Calculated properties

2H-VS2 (P63/mmc), orbitals: S V | r2SCAN+rVV10 | S p contribution to the monolayer conduction band minimum 14 % | V s-orbital character of the CBM in the freestanding monolayer 2 % | V d character at the conduction band minimum of the free-standing monolayer 76 %